Simulation summary

According to PET-OMat-S (machine-learned potential), cubic intermetallic ZrCo2 [Fd-3m] (biaxially strained by +1% in the (001) plane) has an energy relative to the unstrained cell of 1.961 meV/atom and a mean in-plane stress, positive in tension of 2.236 GPa.